Relaxed structures from a DFT study of interstitial F at the Ga core of the 30° Shockley partial in GaSb (F-43m)

They can include metastable forms and reference structures, such as a clean host or a free molecule. Learned potentials proposed many of the starting structures, and made any amorphous part.

The defect in the dipole's cell (FGa288Sb288), relaxed in r2SCAN:
577
Lattice="23.1983 -21.2788 1.0439 21.9976 21.2788 -0.9209 0 0 17.3492" pbc="T T T"
Sb 13.52 10.177 -0.383
Ga 31.078 11.065 -0.315
Sb 18.609 6.635 -0.198
Sb 26.135 6.619 -0.169
Ga 21.12 7.508 -0.165
Ga 28.629 7.504 -0.225
Sb 21.089 10.165 -0.177
Sb 28.594 10.157 -0.229
Ga 23.595 11.044 -0.174
Ga 16.045 11.052 -0.246
Sb 16.073 13.716 -0.215
Ga 26.094 14.588 -0.167
Ga 18.678 3.981 -0.128
Ga 26.213 3.963 -0.112
Sb 23.595 13.702 -0.135
Ga 18.594 14.593 -0.142
Sb 26.122 17.245 -0.087
Sb 18.663 17.253 -0.051
Ga 23.842 0.424 0.046
Ga 21.182 18.151 -0.028
Sb 14.023 -0.482 0.147
Ga 16.467 0.448 0.056
Ga 14.04 -3.145 0.302
Ga 11.612 -6.827 0.5
Sb 11.63 -4.214 0.506
Sb 34.317 -3.927 0.464
Sb 9.081 -7.582 0.638
Ga 34.247 -6.584 0.569
Ga 6.61 -3.129 0.769
Sb 6.653 -0.452 0.931
Ga 36.812 -3.079 0.969
Ga 4.217 0.482 1.045
Sb 44.599 -0.46 1.182
Ga 42.121 0.442 1.249
Sb 4.57 3.122 1.303
Sb 36.944 -0.416 1.424
Ga 7.125 3.991 1.371
Sb 7.184 6.651 1.476
Ga 37.32 4.055 1.622
Sb 37.36 6.694 1.66
Ga 9.72 7.503 1.689
Sb 12.364 3.045 1.829
Sb 34.838 3.219 1.823
Ga 32.365 7.562 1.796
Sb 32.344 10.202 1.825
Ga 12.266 11.081 1.769
Ga 14.872 3.974 1.947
Sb 14.815 6.633 1.863
Sb 29.889 6.637 1.934
Sb 17.315 10.173 1.936
Ga 27.342 11.038 1.947
Sb 10.371 -0.674 2.002
Ga 29.959 3.981 1.99
Sb 22.378 6.622 2.012
Ga 17.334 7.514 1.956
Ga 24.881 7.5 2.001
Sb 24.845 10.156 1.991
Ga 19.829 11.051 1.989
Sb 19.843 13.71 2.03
Sb 27.333 13.69 1.982
Ga 22.352 14.594 2.045
Ga 27.644 0.42 2.143
Sb 19.948 3.089 2.064
Sb 27.475 3.079 2.058
Ga 22.452 3.966 2.073
Sb 22.406 17.253 2.136
Ga 24.91 18.152 2.109
Sb 25.144 -0.459 2.205
Sb 32.549 -0.406 2.161
Ga 20.104 0.439 2.237
Ga 22.766 -17.267 2.347
Sb 17.615 -0.451 2.285
Ga 12.74 0.438 2.26
Sb 20.264 -18.17 2.383
Sb 22.837 -14.611 2.43
Ga 25.348 -13.724 2.439
Ga 22.835 -6.642 2.435
Sb 22.772 -3.988 2.365
Sb 30.376 -3.975 2.442
Ga 17.757 -3.105 2.392
Ga 25.277 -3.115 2.359
Ga 17.852 -13.709 2.495
Sb 17.857 -11.059 2.521
Sb 25.375 -11.066 2.469
Ga 20.355 -10.177 2.472
Ga 27.89 -10.181 2.514
Sb 20.333 -7.524 2.454
Sb 27.888 -7.523 2.482
Ga 15.317 -6.663 2.534
Sb 15.276 -4.008 2.479
Ga 32.892 -3.035 2.487
Ga 30.405 -6.628 2.567
Ga 10.339 -3.263 2.612
Sb 32.946 -11.098 2.681
Ga 12.852 -10.222 2.661
Sb 12.838 -7.579 2.692
Ga 34.837 0.717 2.685
Sb 35.491 -7.528 2.769
Ga 7.827 -6.713 2.824
Sb 7.843 -4.07 2.884
Ga 38.019 -6.665 2.995
Ga 8.115 0.454 2.991
Sb 38.099 -4.005 3.109
Ga 40.633 -3.134 3.182
Sb 3.054 -0.458 3.218
Ga 0.58 0.455 3.286
Sb 40.897 -0.476 3.407
Ga 38.425 0.383 3.515
Sb 8.436 3.069 3.526
Sb 38.54 3.079 3.735
Ga 36.114 7.557 3.847
Ga 11.003 3.885 3.921
Sb 10.999 6.574 3.891
Ga 33.63 4.166 3.984
Sb 33.593 6.775 3.978
Ga 13.522 7.493 4.01
Sb 13.525 10.168 3.964
Ga 31.095 11.055 4.018
Sb 18.602 6.628 4.141
Ga 28.638 7.518 4.107
Sb 28.599 10.17 4.106
Ga 16.046 11.053 4.097
Sb 16.068 13.719 4.135
Sb 16.155 3.089 4.159
Sb 31.208 3.099 4.156
Ga 18.671 3.971 4.212
Ga 26.215 3.963 4.219
Sb 26.145 6.621 4.165
Ga 21.114 7.506 4.173
Sb 21.089 10.164 4.159
Ga 23.596 11.047 4.163
Sb 23.606 13.706 4.201
Ga 18.589 14.591 4.205
Ga 26.108 14.596 4.168
Sb 26.159 17.256 4.247
Ga 31.296 0.418 4.324
Sb 23.72 3.083 4.251
Sb 18.655 17.25 4.311
Ga 21.168 18.15 4.323
Sb 21.401 -0.452 4.391
Sb 28.825 -0.46 4.377
Ga 16.298 0.444 4.424
Ga 23.89 0.431 4.364
Sb 24.001 -18.161 4.51
Ga 26.523 -17.259 4.523
Ga 21.513 -3.106 4.523
Sb 13.796 -0.477 4.541
Ga 19.02 -17.276 4.57
Sb 19.087 -14.617 4.645
Sb 26.6 -14.603 4.612
Ga 21.586 -13.725 4.607
Sb 21.605 -11.067 4.638
Ga 24.111 -10.182 4.634
Sb 24.097 -7.526 4.613
Ga 19.08 -6.646 4.624
Ga 26.61 -6.648 4.636
Sb 19.021 -3.993 4.558
Sb 26.556 -3.992 4.552
Ga 14.011 -3.126 4.641
Ga 29.074 -3.111 4.573
Ga 29.124 -13.72 4.677
Sb 29.163 -11.057 4.698
Ga 16.608 -10.183 4.701
Sb 16.586 -7.534 4.689
Sb 14.122 -11.088 4.796
Ga 31.691 -10.175 4.822
Sb 31.71 -7.5 4.762
Ga 11.549 -6.652 4.846
Sb 34.252 -3.879 4.773
Ga 34.232 -6.559 4.886
Sb 11.524 -3.981 4.858
Sb 9.074 -7.574 4.975
Ga 6.67 -3.142 5.1
Sb 6.92 -0.476 5.208
Ga 34.918 0.7 5.195
Ga 36.812 -3.098 5.266
Ga 4.42 0.454 5.335
Sb 44.517 -0.46 5.555
Ga 42.038 0.446 5.639
Sb 4.598 3.112 5.629
Sb 37.197 -0.476 5.705
Ga 7.14 3.983 5.689
Sb 7.196 6.647 5.8
Ga 37.348 4.058 5.918
Sb 37.369 6.696 5.994
Ga 9.729 7.501 6.02
Sb 34.878 3.202 6.078
Ga 12.261 11.099 6.099
Sb 12.326 3.024 6.185
Sb 14.804 6.614 6.21
Ga 32.355 7.576 6.178
Sb 32.341 10.213 6.182
Ga 14.852 3.949 6.294
Ga 29.942 3.989 6.302
Sb 22.381 6.623 6.346
Sb 29.881 6.644 6.274
Ga 17.325 7.502 6.295
Ga 24.882 7.499 6.332
Sb 17.313 10.164 6.274
Sb 24.844 10.154 6.326
Ga 19.83 11.042 6.327
Ga 27.34 11.036 6.285
Sb 27.327 13.686 6.325
Sb 32.761 -0.382 6.421
Sb 19.953 3.09 6.398
Sb 27.462 3.083 6.399
Ga 22.454 3.968 6.408
Sb 19.849 13.702 6.366
Ga 22.358 14.592 6.378
Ga 24.922 18.157 6.435
Ga 20.129 0.44 6.532
Ga 27.589 0.426 6.536
Sb 22.418 17.251 6.467
Sb 17.648 -0.456 6.554
Sb 25.106 -0.459 6.569
Sb 20.251 -18.167 6.727
Ga 22.757 -17.264 6.69
Sb 22.773 -3.989 6.705
Ga 17.755 -3.109 6.713
Ga 25.279 -3.112 6.702
Sb 22.832 -14.608 6.77
Ga 17.859 -13.706 6.827
Ga 25.343 -13.715 6.779
Sb 25.376 -11.057 6.807
Ga 20.357 -10.176 6.812
Sb 20.332 -7.523 6.797
Sb 27.896 -7.513 6.822
Ga 22.835 -6.643 6.776
Sb 15.275 -4.013 6.797
Sb 30.39 -3.955 6.786
Ga 12.573 0.42 6.761
Sb 17.86 -11.057 6.861
Ga 27.894 -10.174 6.855
Ga 15.322 -6.666 6.859
Ga 30.419 -6.62 6.9
Ga 32.913 -3.023 6.867
Sb 32.949 -11.1 7.018
Ga 12.852 -10.225 6.962
Sb 12.84 -7.584 6.957
Sb 35.477 -7.502 7.097
Ga 10.309 -3.258 7.137
Ga 7.821 -6.724 7.168
Ga 38.006 -6.655 7.344
Sb 7.82 -4.084 7.257
Sb 38.05 -3.991 7.458
Ga 40.59 -3.121 7.526
Sb 3.111 -0.451 7.479
Ga 7.942 0.481 7.497
Ga 0.635 0.456 7.566
Sb 10.293 -0.666 7.75
Sb 40.778 -0.456 7.802
Sb 8.397 3.092 7.882
Ga 38.289 0.475 7.953
Sb 38.514 3.137 8.087
Sb 10.99 6.579 8.232
Ga 36.112 7.563 8.182
Ga 10.982 3.894 8.269
Ga 33.642 4.015 8.294
Sb 33.625 6.671 8.302
Ga 13.513 7.503 8.346
Sb 13.519 10.181 8.295
Ga 28.624 7.512 8.446
Sb 28.592 10.162 8.443
Ga 16.046 11.051 8.431
Ga 31.077 11.067 8.359
Sb 16.175 3.084 8.496
Sb 31.178 3.119 8.479
Ga 18.679 3.98 8.547
Sb 18.611 6.634 8.478
Sb 26.132 6.621 8.505
Ga 21.121 7.507 8.51
Sb 21.091 10.164 8.498
Ga 23.597 11.044 8.501
Sb 16.071 13.715 8.467
Sb 23.597 13.702 8.541
Ga 18.593 14.593 8.535
Ga 26.095 14.589 8.508
Ga 31.42 0.472 8.558
Sb 23.712 3.082 8.59
Ga 26.207 3.965 8.561
Sb 26.126 17.245 8.589
Sb 18.656 17.252 8.631
Sb 21.344 -0.452 8.74
Sb 28.921 -0.447 8.68
Ga 16.467 0.447 8.73
Ga 23.835 0.428 8.717
Ga 21.178 18.151 8.65
Sb 24.013 -18.161 8.839
Ga 26.533 -17.262 8.848
Sb 14.023 -0.483 8.822
Ga 19.019 -17.271 8.916
Sb 26.605 -14.606 8.94
Ga 21.584 -13.724 8.947
Sb 24.103 -7.523 8.95
Sb 19 -3.99 8.893
Sb 26.562 -3.984 8.89
Ga 21.493 -3.105 8.854
Ga 29.079 -3.099 8.916
Sb 19.083 -14.612 8.986
Ga 29.132 -13.733 9.007
Sb 21.608 -11.066 8.976
Sb 29.163 -11.066 9.034
Ga 16.596 -10.187 9.038
Ga 24.115 -10.18 8.973
Sb 16.569 -7.534 9.028
Ga 19.064 -6.645 8.962
Ga 26.616 -6.642 8.974
Ga 14.039 -3.145 8.976
Sb 14.099 -11.066 9.132
Sb 31.699 -7.503 9.104
Sb 34.223 -3.875 9.144
Ga 31.688 -10.179 9.158
Ga 11.612 -6.827 9.174
Ga 34.217 -6.561 9.227
Sb 11.63 -4.213 9.181
Sb 9.081 -7.58 9.312
Ga 6.612 -3.129 9.445
Ga 36.772 -3.047 9.622
Sb 6.654 -0.451 9.606
Ga 4.217 0.482 9.72
Sb 44.602 -0.46 9.859
Ga 42.125 0.442 9.929
Sb 4.57 3.122 9.978
Ga 7.125 3.99 10.045
Sb 36.946 -0.397 10.088
Sb 7.184 6.65 10.15
Ga 37.319 4.052 10.296
Sb 37.358 6.692 10.334
Ga 9.723 7.497 10.362
Ga 12.257 11.105 10.436
Sb 12.365 3.044 10.504
Sb 34.833 3.223 10.491
Sb 14.816 6.632 10.537
Ga 32.363 7.568 10.471
Sb 32.343 10.207 10.499
Ga 14.872 3.974 10.622
Sb 29.885 6.645 10.602
Ga 17.334 7.514 10.631
Sb 17.316 10.173 10.612
Ga 27.342 11.039 10.623
Sb 10.372 -0.674 10.677
Sb 19.948 3.088 10.739
Sb 27.466 3.083 10.732
Ga 22.451 3.966 10.749
Ga 29.946 3.992 10.666
Sb 22.379 6.621 10.687
Ga 24.88 7.501 10.676
Sb 24.846 10.156 10.666
Ga 19.831 11.05 10.664
Sb 19.844 13.709 10.705
Sb 27.334 13.691 10.657
Ga 22.353 14.594 10.72
Sb 32.531 -0.443 10.803
Ga 27.631 0.426 10.838
Sb 22.408 17.252 10.81
Ga 24.912 18.152 10.784
Sb 25.134 -0.456 10.876
Ga 12.74 0.437 10.935
Ga 20.103 0.439 10.912
Ga 22.766 -17.267 11.022
Sb 22.758 -3.99 11.029
Ga 25.255 -3.11 11.026
Sb 17.615 -0.452 10.96
Sb 20.265 -18.17 11.059
Sb 22.837 -14.612 11.104
Ga 25.347 -13.725 11.114
Sb 25.373 -11.067 11.145
Ga 20.354 -10.179 11.145
Sb 20.331 -7.526 11.126
Ga 22.832 -6.645 11.108
Sb 30.364 -3.978 11.124
Ga 17.757 -3.105 11.065
Ga 17.851 -13.71 11.169
Sb 17.856 -11.06 11.195
Ga 27.889 -10.186 11.191
Sb 27.883 -7.527 11.161
Ga 15.317 -6.662 11.209
Ga 30.401 -6.638 11.246
Sb 15.275 -4.008 11.153
Ga 12.852 -10.221 11.335
Ga 10.34 -3.263 11.288
Ga 32.886 -3.061 11.272
Ga 34.819 0.712 11.326
Sb 32.948 -11.105 11.354
Sb 12.838 -7.579 11.366
Sb 35.472 -7.493 11.438
Ga 7.828 -6.713 11.499
Sb 7.845 -4.07 11.559
Ga 38.006 -6.653 11.667
Ga 8.115 0.454 11.666
Sb 38.047 -3.992 11.777
Ga 40.599 -3.133 11.851
Sb 3.054 -0.458 11.893
Ga 0.58 0.454 11.963
Sb 40.891 -0.477 12.08
Ga 38.42 0.384 12.196
Sb 8.436 3.07 12.201
Sb 38.537 3.08 12.411
Ga 36.114 7.558 12.522
Ga 11.003 3.885 12.595
Sb 10.999 6.574 12.566
Sb 13.521 10.176 12.628
Ga 33.627 4.171 12.653
Sb 33.592 6.779 12.651
Ga 13.52 7.499 12.679
Ga 31.096 11.055 12.695
Sb 16.156 3.088 12.834
Sb 31.199 3.114 12.816
Sb 18.603 6.627 12.816
Sb 26.145 6.622 12.84
Ga 21.115 7.505 12.849
Ga 28.638 7.519 12.783
Sb 21.09 10.163 12.834
Sb 28.6 10.17 12.78
Ga 23.597 11.046 12.838
Ga 16.042 11.06 12.767
Sb 16.061 13.726 12.804
Ga 26.109 14.595 12.844
Sb 23.72 3.083 12.927
Ga 18.672 3.97 12.888
Ga 26.213 3.965 12.899
Sb 23.607 13.706 12.875
Ga 18.584 14.594 12.876
Sb 26.16 17.255 12.922
Ga 23.889 0.43 13.044
Ga 31.273 0.441 12.955
Sb 18.646 17.253 12.973
Ga 21.162 18.15 12.99
Sb 21.4 -0.452 13.066
Sb 28.813 -0.465 13.055
Ga 16.299 0.443 13.1
Sb 24.001 -18.162 13.185
Ga 19.018 -17.277 13.244
Ga 26.522 -17.261 13.198
Sb 19.02 -3.993 13.231
Sb 26.505 -4.002 13.214
Ga 21.512 -3.106 13.197
Ga 29.004 -3.126 13.221
Sb 13.797 -0.477 13.216
Sb 19.085 -14.618 13.32
Sb 26.598 -14.606 13.287
Ga 21.584 -13.728 13.281
Sb 21.6 -11.07 13.312
Ga 24.106 -10.188 13.308
Sb 24.087 -7.532 13.287
Ga 26.598 -6.657 13.313
Ga 19.08 -6.647 13.298
Ga 14.013 -3.126 13.317
Ga 29.122 -13.725 13.351
Sb 29.159 -11.063 13.375
Ga 16.608 -10.183 13.375
Sb 16.586 -7.533 13.363
Sb 31.711 -7.518 13.431
Sb 14.122 -11.087 13.469
Ga 31.69 -10.187 13.492
Ga 11.55 -6.652 13.521
Sb 11.526 -3.981 13.534
Ga 34.219 -6.524 13.566
Sb 34.169 -3.842 13.582
Sb 9.075 -7.575 13.651
Ga 6.671 -3.142 13.775
Ga 34.902 0.717 13.832
Ga 36.763 -3.093 13.948
Sb 6.92 -0.476 13.883
Ga 4.421 0.454 14.011
Sb 44.512 -0.46 14.229
Ga 42.031 0.443 14.315
Sb 4.598 3.111 14.304
Sb 37.171 -0.469 14.374
Ga 7.14 3.983 14.365
Sb 7.195 6.646 14.475
Ga 37.346 4.064 14.593
Sb 34.878 3.209 14.745
Sb 37.37 6.701 14.669
Ga 9.728 7.502 14.695
Ga 12.262 11.098 14.767
Sb 12.325 3.025 14.86
Sb 14.803 6.617 14.88
Sb 29.882 6.642 14.946
Ga 32.358 7.572 14.857
Sb 17.311 10.166 14.945
Sb 32.343 10.21 14.858
Sb 32.748 -0.329 15.018
Ga 14.852 3.951 14.967
Ga 29.948 3.987 14.985
Sb 22.382 6.622 15.022
Ga 17.324 7.504 14.968
Ga 24.884 7.499 15.009
Sb 24.844 10.154 15.002
Ga 19.828 11.044 14.999
Ga 27.342 11.033 14.962
Sb 19.847 13.704 15.037
Sb 27.328 13.684 15.001
Sb 19.954 3.089 15.074
Sb 27.465 3.083 15.072
Ga 22.456 3.967 15.086
Ga 22.356 14.592 15.051
Sb 22.415 17.252 15.135
Ga 24.92 18.157 15.107
Sb 17.65 -0.456 15.231
Sb 25.108 -0.463 15.245
Ga 20.131 0.439 15.209
Ga 27.591 0.427 15.225
Sb 20.246 -18.17 15.401
Ga 22.753 -17.27 15.364
Sb 22.826 -14.615 15.444
Sb 22.767 -3.99 15.381
Sb 30.29 -4.037 15.376
Ga 17.76 -3.109 15.39
Ga 25.272 -3.117 15.391
Ga 12.573 0.421 15.436
Ga 17.86 -13.704 15.502
Ga 25.335 -13.726 15.454
Sb 17.859 -11.055 15.536
Sb 25.362 -11.073 15.482
Ga 20.356 -10.176 15.487
Ga 27.877 -10.196 15.531
Sb 20.33 -7.523 15.472
Sb 27.868 -7.544 15.5
Ga 15.324 -6.666 15.534
Ga 22.832 -6.644 15.453
Sb 15.279 -4.012 15.473
Ga 12.852 -10.225 15.637
Sb 12.841 -7.584 15.632
Ga 30.385 -6.671 15.554
Sb 32.948 -11.099 15.693
Ga 32.705 -2.918 15.737
Sb 35.476 -7.507 15.764
Ga 7.822 -6.725 15.843
Ga 10.309 -3.258 15.812
Sb 7.82 -4.085 15.933
Ga 38.002 -6.648 16.014
Sb 38.057 -3.984 16.121
Ga 40.594 -3.119 16.191
Sb 3.11 -0.452 16.153
Ga 0.633 0.456 16.239
Ga 7.942 0.481 16.171
Sb 10.294 -0.666 16.424
Sb 40.764 -0.454 16.475
Ga 38.268 0.471 16.628
Sb 8.397 3.092 16.557
Sb 38.508 3.135 16.761
Ga 10.981 3.897 16.945
Sb 10.989 6.581 16.908
Ga 36.111 7.564 16.857
Ga 33.633 4.001 16.969
Sb 33.629 6.661 16.979
Ga 13.514 7.501 17.018
Ga 31.45 0.431 17.23
Sb 16.175 3.086 17.169
Sb 31.174 3.1 17.153
F 31.788 -2.249 17.318
Sb 28.937 -0.458 17.346
Sb 23.717 3.079 17.267
Sb 21.348 -0.453 17.417
Sb 24.012 -18.162 17.513
Ga 26.533 -17.263 17.523
Ga 21.5 -3.106 17.537
Ga 19.014 -17.274 17.59
Sb 26.605 -14.607 17.614
Ga 21.581 -13.727 17.622
Ga 24.11 -10.183 17.649
Sb 24.099 -7.527 17.626
Ga 19.065 -6.644 17.638
Sb 19.006 -3.989 17.572
Sb 26.57 -3.979 17.57
Ga 29.115 -3.115 17.551
Sb 19.08 -14.614 17.661
Ga 29.132 -13.732 17.682
Sb 21.605 -11.069 17.651
Sb 29.164 -11.067 17.708
Ga 16.597 -10.186 17.713
Sb 16.57 -7.534 17.704
Ga 26.607 -6.634 17.651
Sb 14.099 -11.065 17.808
Ga 31.688 -10.167 17.831
Sb 31.705 -7.492 17.772
